formula	symmetry	case	method	remark	result
Ca₂N	No. 166	(112̄0) surface plane, 3.6 Å thick	LDA	-	D(E) averaged from about 0.2 eV below to about 0.2 eV above E_F 0.360 states/eV per atom
WGe₂	No. 139	-	AM05	-	D(E) averaged from about 0.2 eV below to about 0.2 eV above E_F 0.304 states/eV per atom; average electron speed at the Fermi level 4.584 10⁵ m/s
Ti2Ag	I4/mmm	(110) surface, 10.4 Å film	GGA-PBE	-	D(E) averaged from about 0.2 eV below to about 0.2 eV above E_F 1.510 states/eV per atom
BaPtZnGa	No. 160	(112̄0) surface plane, 6.6 Å thick	GGA-PBEsol	-	D(E) averaged from about 0.2 eV below to about 0.2 eV above E_F 0.510 states/eV per atom
TaNb₅N₆	No. 189	(101̄0) surface plane, 4.4 Å thick	r²SCAN	-	D(E) averaged from about 0.2 eV below to about 0.2 eV above E_F 0.770 states/eV per atom
NiFe	-	slab model of the (101) surface, approx. thickness: 10 Å, orientation: {111} (parent cubic basis)	r²SCAN	-	D(E) averaged from about 0.2 eV below to about 0.2 eV above E_F 0.681 states/eV per atom; spin polarisation in the vicinity of the Fermi level -59.55 %; largest on-site spin moment 3.068 μ_B
Ag2GeO3	Pmmn	(100) surface, 9.1 Å film	GGA-PBE	doubtful	D(E) averaged from about 0.2 eV below to about 0.2 eV above E_F 0.085 states/eV per atom
AuAgSn₂	-	slab model of the (101̄0) surface, ca. 7 Å thick, outermost tin exchanged for lead	LDA	-	D(E) averaged from about 0.2 eV below to about 0.2 eV above E_F 0.598 states/eV per atom